Simulation summary

alpha-Al2O3 [R-3c], pair made of Y incorporated on the Al sublattice and Cl incorporated on the O sublattice, defect charge +2, electron spin 1/2, point symmetry ~C1 | r²SCAN on HSE06 geometries | N↑ − N↓ summed over all Al atoms -0.02 electrons | N↑ − N↓ summed over all Cl atoms 0.00 electrons | N↑ − N↓ summed over all O atoms 1.01 electrons | N↑ − N↓ summed over all Y atoms 0.01 electrons